Computed values

a-La–Sc–Ti–Zr–O (13 at.% La, 9.6 at.% Sc, 8.5 at.% Ti, 5.9 at.% Zr and 62.9 at.% O)
functional: r²SCAN+rVV10
remark: a learned potential made the glass
amorphous limit of thermal conductivity (Cahill–Pohl) at 300 K: 0.95 W m⁻¹ K⁻¹
κ_min (Cahill-Pohl, high-T limit): 1.1 W m⁻¹ K⁻¹
compressional wave velocity: 5.51 km s⁻¹
shear wave speed: 2.78 km s⁻¹

a-Al–Si–O–N (24.3 at.% Al, 16.2 at.% Si, 41.1 at.% O and 18.5 at.% N)
functional: r²SCAN+rVV10
remark: a learned potential made the glass
amorphous limit of thermal conductivity (Cahill–Pohl) at 300 K: 1.4 W m⁻¹ K⁻¹
κ_min (Cahill-Pohl, high-T limit): 2.0 W m⁻¹ K⁻¹
compressional wave velocity: 8.32 km s⁻¹
shear wave speed: 4.65 km s⁻¹